{"compound": "S substituting for Co at the coincidence interface of B20 CoSi(001) with Ta-terminated WC-type TaN(0001)", "system": "one solute atom per 1.54 nm², matched at 8:21 surface cells, rotated by 0°, TaN strained by -0.5% and -1.5%", "method": "RPBE", "remark": "not checked against measurements; an idealized interface, with no sites tried inside the TaN; the interface was relaxed in a higher electronic state; the solute relaxes over 1 Å off that site", "E_seg at the most stable segregation site, relative to a substitutional site in bulk CoSi (negative if bound) [eV]": -3.06}
{"compound": "Co substituting for Si at the coincidence interface of B20 CoSi(001) with N-terminated TiN(111)", "system": "substituting for Si 1.8 Å from the interface plane, one antisite atom per 1.15 nm², matched at 6:15 surface cells, rotated by 0°, TiN strained by 1.5% and -2.4%", "method": "DFT-r2SCAN", "remark": "not checked against measurements; an idealized interface, with no sites tried inside the TiN; the host has moments that may be an artifact; the interface was relaxed in a higher electronic state", "ΔE_seg from a substitutional site in bulk CoSi (negative = attractive) [eV]": -0.85}
{"compound": "Cl substituting for Si at the coincidence interface of B20 CoSi(001) with bcc Ta(110)", "system": "substituting for Si 0.3 Å from the interface plane, one solute atom per 1.15 nm², matched at 6:15 surface cells, rotated by 1°, Ta strained by 2.7% and -3.2%", "method": "DFT-r2SCAN", "remark": "not checked against measurements; an idealized interface, with no sites tried inside the Ta; the host has moments that may be an artifact; the interface was relaxed in a higher electronic state", "ΔE_seg from a substitutional site in bulk CoSi (negative = attractive) [eV]": -2.27}
{"compound": "substitutional Cl on the Co site at the CSL interface of B20-type CoSi(001) against O-terminated α-quartz SiO2(0001)", "system": "one solute atom per 1.54 nm², matched at 8:7 surface cells, rotated by 0°, SiO2 strained by 2.9% and 1.8%", "method": "DFT-r2SCAN", "remark": "not checked against measurements; an idealized interface, with no sites tried inside the SiO2; the partner has distorted; the host has moments that may be an artifact; the interface was relaxed in a higher electronic state; the solute relaxes over 1 Å off that site", "E_seg at the most stable segregation site, relative to a substitutional site in bulk CoSi (negative if bound) [eV]": -7.28}